Na[B(OH)3][B3O3F2(OH)2] in P-1 by HSE06 => calculated direct band gap 8.17 eV, calculated energy gap including spin-orbit interaction 8.14 eV
triclinic C20H22Ag2F12O4S4 in #2 by HSE06 => calculated direct band gap 3.74 eV, calculated energy gap including spin-orbit interaction 3.72 eV
tetragonal NiFeCrO4 in #91 by HSE06 => calculated direct band gap 3.30 eV
monoclinic Sr3AsP in #15 by r2SCAN+rVV10 => calculated direct band gap 1.22 eV
orthorhombic ordered RbTe0.5Se0.5 in #62 by r2SCAN+rVV10 => calculated direct band gap 1.76 eV, calculated energy gap including spin-orbit interaction 1.70 eV
monoclinic CaAg2NpCl8 in #10 by HSE06 => calculated direct band gap 2.13 eV
monoclinic Au3SiP7 in #11 by HSE06 => calculated direct band gap 0.43 eV, calculated energy gap including spin-orbit interaction 0.26 eV, calculated smallest direct gap including spin–orbit coupling (SOC) 0.45 eV
trigonal YNiIO6 in #149 by HSE06 => calculated direct band gap 3.95 eV, calculated energy gap including spin-orbit interaction 3.89 eV
monoclinic Al(OH)2Cl·2H2O in #15 by HSE06 => calculated direct band gap 7.09 eV, calculated energy gap including spin-orbit interaction 7.06 eV
orthorhombic CaAg2ZrF8 in #47 by r²SCAN => calculated direct band gap 3.02 eV
rhombohedral Be2(BO3)Br in #167 by HSE06 => calculated direct band gap 6.28 eV, calculated energy gap including spin-orbit interaction 6.11 eV, calculated smallest direct gap including spin–orbit coupling (SOC) 6.11 eV
RbCuAu2S2 in C2/m by HSE06 => calculated direct band gap 2.59 eV, calculated energy gap including spin-orbit interaction 1.86 eV, calculated smallest direct gap including spin–orbit coupling (SOC) 2.45 eV
rhombohedral KTmTe2 in #166 by HSE06 (remark: 4f levels left out) => calculated direct band gap 3.12 eV, calculated energy gap including spin-orbit interaction 1.67 eV, calculated smallest direct gap including spin–orbit coupling (SOC) 2.71 eV
tetragonal MnAl2Te4 in #111 by HSE06 => calculated direct band gap 1.93 eV, calculated energy gap including spin-orbit interaction 1.78 eV
trigonal KPdCr2O8 in #147 by HSE06 => calculated direct band gap 1.77 eV
monoclinic K2LiNpS4 in #10 by HSE06 => calculated direct band gap 1.72 eV
triclinic TlFeP3O9 in #1 by r2SCAN+U => calculated direct band gap 3.35 eV, calculated energy gap including spin-orbit interaction 3.07 eV
tetragonal CaCu2GeS4 in #121 by HSE06 => calculated direct band gap 2.58 eV, calculated energy gap including spin-orbit interaction 2.52 eV
monoclinic Ca2MnBr6 in #12 by HSE06 => calculated direct band gap 4.72 eV
monoclinic C12H13F3N2O4 in #4 by HSE06 => calculated direct band gap 5.38 eV, calculated energy gap including spin-orbit interaction 5.38 eV
La2ScTaO7 in Imma by HSE06 => calculated direct band gap 5.10 eV, calculated energy gap including spin-orbit interaction 4.99 eV, calculated smallest direct gap including spin–orbit coupling (SOC) 4.99 eV
K3CuO3 in P-1 by HSE06 => calculated direct band gap 2.73 eV, calculated energy gap including spin-orbit interaction 2.68 eV
triclinic Li2CaIrCl8 in #2 by HSE06 => calculated direct band gap 1.55 eV
PbEuZr2O6 in Imm2 by HSE06 => calculated direct band gap 1.91 eV
monoclinic Rb3AlF6 in #12 by HSE06 => calculated direct band gap 8.62 eV, calculated energy gap including spin-orbit interaction 8.52 eV
Na6MgBr8 in Fm-3m by HSE06 => calculated direct band gap 5.55 eV, calculated energy gap including spin-orbit interaction 5.36 eV, calculated smallest direct gap including spin–orbit coupling (SOC) 5.36 eV
CaCu2GeSe4 in I-42m by HSE06 => calculated direct band gap 1.82 eV, calculated energy gap including spin-orbit interaction 1.77 eV
orthorhombic FeCrO2F2 in #25 by HSE06 => calculated direct band gap 3.29 eV
orthorhombic CaCm2H8 in #71 by HSE06 => calculated direct band gap 1.71 eV, calculated energy gap including spin-orbit interaction 0.88 eV
orthorhombic CuCoPdO4 in #74 by HSE06 => calculated direct band gap 1.45 eV, calculated energy gap including spin-orbit interaction 1.04 eV
triclinic AsTe in #2 by HSE06 => calculated direct band gap 0.54 eV, calculated energy gap including spin-orbit interaction 0.29 eV, calculated smallest direct gap including spin–orbit coupling (SOC) 0.54 eV
rhombohedral RaAg6F12 in #166 by HSE06 => calculated direct band gap 0.79 eV, calculated energy gap including spin-orbit interaction 0.72 eV